We ran GGA-PBE on Se substituting for P (next to 1 Si and 3 Zn) in ZnSiP2 (R3m) (1 in 14) (remark: doubtful: it includes the strain energy of another functional's geometry) and found that its substitution energy is -0.32 eV. We ran MACE-MPA-0 (machine-learned potential) on Cd_Bi in Al4 Bi2 O9 (Pbam, No. 55) (1-in-4 replacement) and found that its substitution energy is 1.86 eV. We ran DFT-LDA on Si_B in Al1 B1 Sb2 (P-4m2, No. 115) (1-in-8 replacement) (remark: doubtful: it includes the strain energy of another functional's geometry) and found that its substitution energy is -0.31 eV. We ran PET-OMAD-S (machine-learned potential) on Si substituting for As in AgPAsI (Pmm2) (1 in 8) and found that its substitution energy is 0.38 eV. We ran GGA-PBEsol on Mo_Nb in C1 N2 Nb2 Ta1 (P-6m2, No. 187) (1-in-8 replacement) and found that its substitution energy is 0.40 eV. When Cl_O (site 3 of 4) in ordered Mg0.75Zn0.25O (Pmm2, No. 25) (1-in-16 replacement) is calculated with DFT-LDA (remark: doubtful: it includes the strain energy of another functional's geometry), the substitution energy is 4.88 eV. We ran DFT-LDA on As_S in ordered SnS1.5Te0.5 (R-3m, No. 166) (1-in-12 replacement) and found that its substitution energy is 1.56 eV. When Ag_Hg in CsCl-type LiHg (1-in-16 replacement) is calculated with optB88-vdW (remark: doubtful), the substitution energy is 0.25 eV. When Ge_P (5-fold site) in Ag1 P2 (P2_1/c, No. 14) (1-in-16 replacement) is calculated with GGA-PBEsol, the substitution energy is 0.51 eV. We ran TPSS on Pb_Ge in Ge1 Ir1 Pd1 (P4/nmm, No. 129) (1-in-8 replacement) (remark: doubtful: it includes the strain energy of another functional's geometry) and found that its substitution energy is 1.58 eV. We ran GGA-PBEsol on As substituting for Sn in Y2Al3SnSi (Cm) (1 in 4) and found that its substitution energy is -0.92 eV. When Mn_Ti in ordered Hf0.5Ti0.5Si (Pmc2_1, No. 26) (1-in-8 replacement) is calculated with GGA-PBE, the substitution energy is 1.88 eV. We ran rev-vdW-DF2 on Ge_Sb (3-fold site) in S3 Sb2 (C2/m, No. 12) (1-in-12 replacement) and found that its substitution energy is 0.41 eV. When P_Si (site 2 of 3) in ordered Sn0.3Ge0.4Si0.3 (Cm, No. 8) (1-in-9 replacement) is calculated with GGA-PBEsol (remark: doubtful: the k-mesh, or the interpolation on it, may be too coarse), the substitution energy is -0.11 eV. We ran r²SCAN on As_Ge (next to 3 Si and 1 Sn) in C4 Ge2 Si5 Sn1 (R3, No. 146) (1-in-4 replacement) and found that its substitution energy is -0.19 eV. When Cl substituting for Te (next to 1 Cd and 3 Mg) in MgCd3ZnTe5 (Cm) (1 in 15) is calculated with DFT-LDA (remark: doubtful: it includes the strain energy of another functional's geometry), the substitution energy is -0.01 eV. When Br substituting for Te (site 1 of 4) in WMo3Se4Te4 (P3m1) (1 in 16) is calculated with optB88-vdW (remark: doubtful: it includes the strain energy of another functional's geometry), the substitution energy is 0.03 eV. When C substituting for P (site 5 of 6) in In4Ga3P6As (Cm) (1 in 12) is calculated with GGA-PBE (remark: doubtful: it includes the strain energy of another functional's geometry), the substitution energy is 3.16 eV. We ran GGA-PBEsol on Sb_Hf in Hf2 S7 Sn2 Te1 (Cm, No. 8) (1-in-4 replacement) and found that its substitution energy is 3.79 eV. We ran PET-OMat-S (machine-learned potential) on Cl_S (next to 1 Cd and 3 Mg) in ordered Mg0.5Cd0.5S (R3m, No. 160) (1-in-14 replacement) and found that its substitution energy is 0.16 eV. When Se_N in cubic AlN (F-43m, No. 216) (1-in-27 replacement) is calculated with GGA-PBEsol, the substitution energy is 4.88 eV. When In_Zn in kesterite-type Cu2ZnSnS4 (1-in-4 replacement) is calculated with vdW-DF2 (remark: doubtful: it includes the strain energy of another functional's geometry), the substitution energy is 1.12 eV. When Mg substituting for Sb in rhombohedral Sb2Te3 (R-3m) (1 in 14) is calculated with r²SCAN+D3(BJ) (remark: doubtful), the substitution energy is -1.56 eV. When Hf_Ti (11-fold site) in Pd3 Si2 Ti2 (R3m, No. 160) (1-in-8 replacement) is calculated with GGA-PBEsol, the substitution energy is -0.21 eV. We ran DFT-LDA on Pb_Al (site 1 of 2) in beta-AlF3 (1-in-6 replacement) (remark: doubtful: it includes the strain energy of another functional's geometry) and found that its substitution energy is 7.79 eV. We ran PET-MAD-S 1.6 (machine-learned potential) on Sb_Ge in C1 Ge1 Si6 (Pm, No. 6) (1-in-4 replacement) and found that its substitution energy is 0.80 eV. We ran DFT-LDA on Re substituting for Mo (site 2 of 4) in Mo4S3Se2Te3 (P3m1) (1 in 12) (remark: doubtful: it includes the strain energy of another functional's geometry) and found that its substitution energy is 1.27 eV. When Bi_W in ordered W0.5Mo0.5Te2 (P2_1/m, No. 11) (1-in-4 replacement) is calculated with GGA-PBE (remark: doubtful: it includes the strain energy of another functional's geometry), the substitution energy is 2.01 eV. When Pb substituting for Ta in ScTaC2 (R-3m) (1 in 7) is calculated with optB88-vdW (remark: doubtful: it includes the strain energy of another functional's geometry), the substitution energy is 8.17 eV. When Sb_W (site 2 of 4) in ordered WSe1.25Te0.75 (P3m1, No. 156) (1-in-12 replacement) is calculated with GGA-PBE (remark: doubtful: it includes the strain energy of another functional's geometry), the substitution energy is 3.33 eV. We ran DFT-LDA on Cl_Se in Pb1 S1 Se1 Sn1 (P3m1, No. 156) (1-in-9 replacement) (remark: doubtful: it includes the strain energy of another functional's geometry) and found that its substitution energy is -0.90 eV. We ran PET-OMat-S (machine-learned potential) on Pd_Rh in Ga1 Li2 Rh1 (F-43m, No. 216) (1-in-8 replacement) and found that its substitution energy is -0.31 eV.